Simulation summary

Calculations on tetragonal MnO₂Zn (No. 122) with r2SCAN+U yield a band-gap shift per unit pressure of 5.5 meV/GPa, a theoretical volume deformation potential of the band gap aV of -0.74 eV, a theoretical hydrostatic deformation potential of the lowest direct gap (dE/d ln V) of -0.74 eV, a logarithmic volume derivative of the magnetic moment of 0.15 and a K of 134 GPa.
With r²SCAN, we obtain for cubic GaIrRuTi (No. 216) a band-gap shift per unit pressure of 1.7 meV/GPa, a theoretical volume deformation potential of the band gap aV of -0.43 eV, a theoretical hydrostatic deformation potential of the lowest direct gap (dE/d ln V) of -0.69 eV and a K of 248 GPa.
With r²SCAN, we obtain for CdZn(SCN)4 (I-4) a band-gap shift per unit pressure of -128 meV/GPa, a theoretical volume deformation potential of the band gap aV of 0.72 eV, a theoretical hydrostatic deformation potential of the lowest direct gap (dE/d ln V) of 1.29 eV and a K of 5.6 GPa.
Calculations on orthorhombic CoFeNiO₄ (No. 74) with r2SCAN+U yield a band-gap shift per unit pressure of -5.2 meV/GPa, a theoretical volume deformation potential of the band gap aV of 1.04 eV, a theoretical hydrostatic deformation potential of the lowest direct gap (dE/d ln V) of 0.17 eV, a logarithmic volume derivative of the magnetic moment of 1.01 and a K of 200 GPa.
Calculations on SrIr2O6 (P-31m) with r²SCAN yield a band-gap shift per unit pressure of -11.3 meV/GPa, a theoretical volume deformation potential of the band gap aV of 1.06 eV, a theoretical hydrostatic deformation potential of the lowest direct gap (dE/d ln V) of 0.87 eV, a logarithmic volume derivative of the magnetic moment of 0.27 and a K of 94.0 GPa.
Calculations on triclinic C₄H₁₄Br₄N₂Pb (No. 2) with r2SCAN+rVV10 yield a band-gap shift per unit pressure of -109 meV/GPa, a theoretical volume deformation potential of the band gap aV of 2.03 eV, a theoretical hydrostatic deformation potential of the lowest direct gap (dE/d ln V) of 2.03 eV and a K of 18.7 GPa.
Calculations on tetragonal CsNaSe (No. 129) with r2SCAN+rVV10 yield a band-gap shift per unit pressure of 174 meV/GPa, a theoretical volume deformation potential of the band gap aV of -3.75 eV, a theoretical hydrostatic deformation potential of the lowest direct gap (dE/d ln V) of -4.18 eV and a K of 21.5 GPa.
Calculations on orthorhombic Ag₅BiSe₄ (No. 71) with r²SCAN yield a band-gap shift per unit pressure of 12.5 meV/GPa, a theoretical volume deformation potential of the band gap aV of -0.73 eV, a theoretical hydrostatic deformation potential of the lowest direct gap (dE/d ln V) of -0.37 eV and a K of 58.1 GPa.
With r2SCAN+rVV10, we obtain for C10H8Cl2N2S2Sn (C2/c) a band-gap shift per unit pressure of -86.6 meV/GPa, a theoretical volume deformation potential of the band gap aV of 0.91 eV, a theoretical hydrostatic deformation potential of the lowest direct gap (dE/d ln V) of 0.51 eV and a K of 10.5 GPa.
Calculations on tetragonal BeS₅Zn₄ (No. 119) with r²SCAN yield a band-gap shift per unit pressure of 57.8 meV/GPa, a theoretical volume deformation potential of the band gap aV of -4.74 eV, a theoretical hydrostatic deformation potential of the lowest direct gap (dE/d ln V) of -4.74 eV and a K of 82.0 GPa.
Calculations on blödite-type Na₂Fe(SO₄)₂·4H₂O with r2SCAN+U yield a band-gap shift per unit pressure of -28.2 meV/GPa, a theoretical volume deformation potential of the band gap aV of 1.04 eV, a theoretical hydrostatic deformation potential of the lowest direct gap (dE/d ln V) of 1.01 eV, a logarithmic volume derivative of the magnetic moment of -0.01 and a K of 36.9 GPa.
Calculations on monoclinic Ca₂N₈Si₅ (No. 9) with r²SCAN yield a band-gap shift per unit pressure of 18.8 meV/GPa, a theoretical volume deformation potential of the band gap aV of -3.27 eV, a theoretical hydrostatic deformation potential of the lowest direct gap (dE/d ln V) of -3.19 eV and a K of 174 GPa.
With r2SCAN+rVV10, we obtain for monoclinic AsSbSnSr₂ (No. 11) a band-gap shift per unit pressure of 57.6 meV/GPa, a theoretical volume deformation potential of the band gap aV of -1.95 eV, a theoretical hydrostatic deformation potential of the lowest direct gap (dE/d ln V) of -2.10 eV and a K of 33.8 GPa.
With r2SCAN+rVV10, we obtain for monoclinic AgBiCa₂Se₄ (No. 10) a band-gap shift per unit pressure of 10.9 meV/GPa, a theoretical volume deformation potential of the band gap aV of -0.64 eV, a theoretical hydrostatic deformation potential of the lowest direct gap (dE/d ln V) of -0.75 eV and a K of 58.6 GPa.
Calculations on rhombohedral MgO₆Ti₂V (No. 146) with r2SCAN+U yield a band-gap shift per unit pressure of -5.2 meV/GPa, a theoretical volume deformation potential of the band gap aV of 0.97 eV, a logarithmic volume derivative of the magnetic moment of 0.27 and a K of 186 GPa.
Calculations on monoclinic Ba₃F₁₆Mg₄Sr (No. 8) with r²SCAN yield a band-gap shift per unit pressure of 115 meV/GPa, a theoretical volume deformation potential of the band gap aV of -7.06 eV and a K of 61.5 GPa.
Calculations on monoclinic Bi₃MnS₆ (No. 11) with r²SCAN yield a band-gap shift per unit pressure of 12.1 meV/GPa, a theoretical volume deformation potential of the band gap aV of -0.36 eV, a theoretical hydrostatic deformation potential of the lowest direct gap (dE/d ln V) of -0.41 eV, a logarithmic volume derivative of the magnetic moment of 0.14 and a K of 29.5 GPa.
With r2SCAN+rVV10, we obtain for C12H12CdI2N6 (P-1) a band-gap shift per unit pressure of -237 meV/GPa, a theoretical volume deformation potential of the band gap aV of 3.17 eV, a theoretical hydrostatic deformation potential of the lowest direct gap (dE/d ln V) of 3.17 eV and a K of 13.4 GPa.
Calculations on orthorhombic K₂[B(OH)₃](C₂O₄) (No. 62) with r2SCAN+rVV10 yield a band-gap shift per unit pressure of -9.6 meV/GPa, a theoretical volume deformation potential of the band gap aV of 0.26 eV, a theoretical hydrostatic deformation potential of the lowest direct gap (dE/d ln V) of 0.23 eV and a K of 27.0 GPa.
Calculations on tetragonal AgGaMg₂S₄ (No. 121) with r²SCAN yield a band-gap shift per unit pressure of 62.7 meV/GPa, a theoretical volume deformation potential of the band gap aV of -3.96 eV, a theoretical hydrostatic deformation potential of the lowest direct gap (dE/d ln V) of -3.88 eV and a K of 63.2 GPa.
Calculations on trigonal BiO₆SbZr (No. 163) with r²SCAN yield a band-gap shift per unit pressure of -13.7 meV/GPa, a theoretical volume deformation potential of the band gap aV of 1.83 eV, a theoretical hydrostatic deformation potential of the lowest direct gap (dE/d ln V) of 1.83 eV and a K of 133 GPa.
With r2SCAN+rVV10, we obtain for Ge4SiSe6 (Cc) a band-gap shift per unit pressure of -88.0 meV/GPa, a theoretical volume deformation potential of the band gap aV of 2.02 eV and a K of 23.0 GPa.
With r²SCAN, we obtain for tetragonal CaCu₂S₂ (No. 141) a band-gap shift per unit pressure of -58.5 meV/GPa, a theoretical volume deformation potential of the band gap aV of 2.76 eV, a theoretical hydrostatic deformation potential of the lowest direct gap (dE/d ln V) of 2.76 eV and a K of 47.3 GPa.
Calculations on orthorhombic SSeSn (No. 31) with r2SCAN+rVV10 yield a band-gap shift per unit pressure of -76.6 meV/GPa, a theoretical volume deformation potential of the band gap aV of 1.83 eV, a theoretical hydrostatic deformation potential of the lowest direct gap (dE/d ln V) of 1.56 eV and a K of 23.9 GPa.